Nb3Co4Ge2Si2 (Immm, orthorhombic) by r2SCAN+rVV10 -> DOS near E_F (about ±0.4 eV) 0.553 states/eV per atom
Cr5W2 (I4/mmm, tetragonal) by PET-OMat-S (machine-learned potential) -> wavenumber of the lowest-lying optical phonon at the Brillouin zone centre (negative if imaginary) 94.55 1/cm
C2As2F12N2Te4 (P2_1/c, monoclinic), under 0.5 GPa by r2SCAN+D3(BJ) (remark: doubtful) -> m_e* 2.28 mₑ
Au9InSn2 (P-6m2, hexagonal), +3% (0001) biaxial strain by GGA-PBEsol -> DOS near E_F (about ±0.4 eV) 0.335 states/eV per atom, ⟨σ_∥⟩ (tension positive) 0.907 GPa
ZrTi2SnTe8 (P2) by rev-vdW-DF2 -> DOS near E_F (about ±0.4 eV) 0.492 states/eV per atom
MnCoNbSi2 (I-4m2, tetragonal) by DFT-LDA (remark: not the ground state; doubtful) -> elastic modulus C44 94.84 GPa, magnetocrystalline anisotropy per atom (positive favours an easy axis over an easy plane) 0.018 meV atom⁻¹, magnetocrystalline anisotropy energy density (positive for an easy axis) 0.233 MJ/m³, orbital magnetic moment of the most magnetic element 0.027 μ_B, ν (Hill average) 0.351, aggregate compressional wave velocity V_P 6.803 km/s
MnCoPd2Ni8 (P-1) by HSE -> DOS near E_F (about ±0.4 eV) 0.262 states/eV per atom, spin polarization P close to the Fermi level -21.90 %, largest local magnetic moment (spin contribution) 4.009 μ_B
Mg2NiSe4 (Imma, orthorhombic) by GGA-PBEsol (remark: doubtful: it relaxed to a cell whose proportions differ from the given one's by over 8%) -> mean atomic volume 22 Å³/atom
CuAgHgSnTe4 (I-4, tetragonal) by GGA-PBEsol -> mean atomic volume 31 Å³/atom
Lu2C3N6 (C2/m, monoclinic) by r²SCAN (remark: doubtful) -> hole effective mass m_h* harmonically averaged over directions 1.433 mₑ
LuVNO (P4/mmm, tetragonal), ε_biax = +4.5% in the (001) plane, all other strains zero by HSE -> largest local magnetic moment (spin contribution) 2.541 μ_B, strain energy 60.30 meV atom⁻¹, ⟨σ_∥⟩ (tension positive) 15.76 GPa
Cu4MnTe4 (I-42m, tetragonal) by SevenNet-0 (machine-learned potential) -> shear modulus (VRH average) 11.92 GPa, Young's modulus (Voigt–Reuss–Hill average) 33.18 GPa, elastic modulus C11 56.47 GPa, elastic modulus C12 45.69 GPa, elastic modulus C13 46.79 GPa, elastic modulus C33 69.70 GPa
NaRhF6 (R-3, rhombohedral), +1% (0001) biaxial strain by MVS -> magnetization M 0.3 μB/atom
InAl4P4Sb (R3m) by r²SCAN -> mean atomic volume 23 Å³/atom
LuAu2 (P6/mmm, hexagonal) by r2SCAN+D4 -> DOS near E_F (about ±0.2 eV) 0.577 states/eV per atom, average band velocity magnitude at E_F 6.142 10⁵ m/s
Mn2B3 (P6_3/mmc, hexagonal) by PET-OMat-S (machine-learned potential) -> elastic modulus C44 260.8 GPa, ν (Hill average) 0.200, aggregate compressional wave velocity V_P 9.899 km/s, S-wave velocity of the polycrystalline material 6.065 km/s, Debye temperature from elastic constants 996.4 K
MoRu (Pm-3m, cubic) by HSE -> DOS near E_F (about ±0.2 eV) 0.817 states/eV per atom, spin polarization P close to the Fermi level 40.44 %, largest local magnetic moment (spin contribution) 0.810 μ_B
Hf3Sn2Se7Te3 (P3m1, trigonal) by DFT-LDA -> DOS near E_F (about ±0.4 eV) 0.222 states/eV per atom
LuIn4 (P2_1/m, monoclinic) by GGA-PBEsol -> density 8.896 g/cm3, average nearest-neighbor distance ⟨d_NN⟩ 3.140 angstrom, lattice constant a 4.416 angstrom, unit cell dimension b 4.485 angstrom, c 12.12 angstrom, conventional unit cell angle β 99.40 degrees
C2H8ClN5O (P-1, triclinic), -4.5% uniaxial strain parallel to [001] by SCAN0 -> computed direct gap E_g,dir 6.949 eV
W2NiPt (Pmmm, orthorhombic) by r²SCAN -> S-wave velocity of the polycrystalline material 2.330 km/s, Debye temperature from elastic constants 321.2 K
CsRb2PO4 (I-42m) by HSEsol -> mean atomic volume 20 Å³/atom
Y5Sc3Sb6As2 (R-3m, rhombohedral) by PET-OMAD-S+D3(BJ) (machine-learned potential) (remark: without LO-TO splitting) -> ω_max(Γ) 247 1/cm
NTe (P-6m2) by r2SCAN+rVV10 -> density 7.883 g/cm3, average nearest-neighbor distance ⟨d_NN⟩ 2.495 angstrom, lattice constant a 3.212 angstrom, c 3.339 angstrom, shortest Te–X distance (X any atom) 2.495 angstrom